Simulation summary

Compound & System & Functional & Remark & Result \\
\hline
amorphous In2O3 & O atom (bonded to 4 In; 2.68 Å from the defect) at an O vacancy holding two H (charge 0; as two H on metals; the missing O was bonded to 4 In; nearest metals In at 2.0 Å, In at 2.2 Å, In at 2.3 Å, In at 2.6 Å and In at 3.7 Å) & r2SCAN & such values missed their lab check; a learned potential made the glass & ¹⁷O quadrupole coupling C_Q (eQV_zz/h) 3.20 MHz; quadrupole asymmetry parameter η 0.24 \\
gas-phase ion-pair formation e⁻ + BMe(OH) → B(OH)⁺ + CH3⁻ + e⁻ & - & CCSD(T)//ωB97X-D3(BJ) & not checked against measurements & thermochemical threshold E$_{th}$(0 K) 11.96 eV \\
(Zn, Ti)-codoped w-AlN with Zn on 12.5% and Ti on 12.5% of cation sites & zero stress, one Al$_{36}$Zn$_{6}$Ti$_{6}$N$_{48}$ SQS supercell, best unconstrained minimum-energy path found for switching 48 f.u. & r2SCAN+rVV10 & not checked against measurements & switching barrier E$_{b}$ 77.9 meV per formula unit \\
amorphous SiO$_{2}$ with 2.1 OSiMe3 and 2.1 OH per nm², with adsorbed RuO$_{4}$ & molecularly adsorbed at 0.69 per nm² & rev-vdW-DF2//r2SCAN+rVV10 & not checked against measurements; distant slab atoms move, so it may depend on the cell's size; one small patch, and a learned potential made the glass; the surface is metastable, as it has a lower form; at best metastable, as a reacted form is lower in r2SCAN+rVV10 & binding energy to the surface (negative if bound) -0.41 eV \\